DFT results

Within rev-vdW-DF2//r2SCAN+rVV10, the reaction Y* + Al(C2H5)3(g) → [1 Al in Y's place]* + Y(C2H5)3(g) at a top Y atom (originally bonded to 5 O) on Y2O3 (bixbyite), (111) surface, no adsorbates (simulation cell with a 1.94 nm² cross-section parallel to the surface) (remark: not checked against measurements) is found to have a ΔE_conv of 3.11 eV.